Compound; Symmetry; Case; Theory; Result
Ti2NbAl9; Immm; (001) surface plane, thickness t = 5.7 Å; DFT (r2SCAN); density of states within about 0.2 eV of the Fermi level 0.738 states/eV per atom
WMo3P6As2; Cm; Sn substituting for P (site 2 of 6), 1 in 18; r2SCAN+SOC; density of states within about 0.4 eV of the Fermi level 0.222 states/eV per atom